First-principles data

SevenNet-0 (machine-learned potential) run on Cd2GeSiN4 (Pc) (remark: without LO-TO splitting) finished: highest optical phonon frequency at Γ = 819 cm-1
DFT (PBEsol) run on Hf3NbN2 (Amm2) finished: formation energy from the elements = -1.31 eV atom⁻¹